First-principles data

| compound | space group | theory | formation energy [eV per atom] |
|---|---|---|---|
| Ta-Tc compound TaTc | Pm3̄m | r2SCAN | -0.58 |
| In₃Sn₂GeTe₆ | C2/m | r2SCAN+rVV10 | -0.27 |
| actinium tin oxide (Ac₂Sn₂O₇) | Fd3̄m | r2SCAN | -2.76 |
| cerium thorium oxide (CeTh₄O₁₀) | R3̄m | r2SCAN | -4.09 |
| Ag-Zn-Al compound Ag₂Zn₄Al | R3̄m | r2SCAN | 0.08 |
| Ba2Sr3Ca3 | R32 | r2SCAN | 0.05 |
| barium lanthanum gold sulfide (BaLaAuS₃) | Cmcm | r2SCAN+rVV10 | -1.89 |
| Ta-Nb-Fe compound Ta₂NbFe₃ | P4/mmm | r2SCAN | -0.01 |
| sodium scandium protactinium telluride (Na₄ScPa₃Te₈) | R3̄m | r2SCAN+rVV10 | -1.15 |
| RbCuCoCl4 | P21/m | r2SCAN+U+rVV10 | -1.22 |
| Sc-Ni-Cu-Al compound Sc₃Ni₂CuAl₃ | P6̄2m | r2SCAN | -0.58 |
| barium bismuth fluoride (Ba₈Bi₅F) | I4̄ | r2SCAN+rVV10 | -1.43 |
| Cs3LaY2S6 | C2/m | r2SCAN+rVV10 | -2.18 |
| cadmium uranium fluoride (Cd₂UF₈) | I4̄2m | r2SCAN+U | -3.17 |
| zinc manganese telluride (Zn₄MnTe₅) | I4̄ | r2SCAN+rVV10 | -0.53 |
| barium rhodium iodide (Ba₄RhI₃) | P2/c | r2SCAN+rVV10 | -1.29 |
| actinium nickel neptunium oxide (Ac₂NiNpO₈) | P1̄ | r2SCAN+U | -2.70 |
| Mn2TiGa | Fm-3m | r2SCAN | -0.27 |
| cesium scandium neptunium selenide (Cs₃Sc₂NpSe₆) | C2/m | r2SCAN+rVV10 | -1.83 |
| HoNiP | P63/mmc | r2SCAN | -1.35 |
| sodium mercury indium chloride (Na₂HgIn₂Cl₆) | C2/m | r2SCAN+rVV10 | -1.42 |
| Mg-Ag-Zn compound Mg₃Ag₇Zn₂ | I4/mmm | r2SCAN | -0.12 |
| FePS | P2/m | r2SCAN | -0.41 |
| La-Y-Pt compound La₃YPt₄ | P1̄ | r2SCAN | -1.28 |
| Hf2I3Br3 | P-62m | r2SCAN+rVV10 | -1.24 |
| rubidium lithium thallium chloride (RbLiTl₂Cl₈) | R32 | r2SCAN+rVV10 | -1.32 |
| La-Pt-Zn-Ga compound La₂PtZn₃Ga₄ | P4̄m2 | r2SCAN | -0.68 |
| Ba₈RhAs₃I₄ | R3̄m | r2SCAN+rVV10 | -1.56 |
| Ca-Cu-Sn compound Ca₆Cu₂Sn₇ | C2/m | r2SCAN | -0.62 |
| cesium bismuth chromium oxide (CsBiCr₂O₈) | C2/m | r2SCAN | -1.85 |
| La₂NiIrB₂N₂ | P4̄m2 | r2SCAN | -1.18 |
| Ca-Rh-Bi compound CaRhBi₂ | Cmcm | r2SCAN+rVV10 | -0.53 |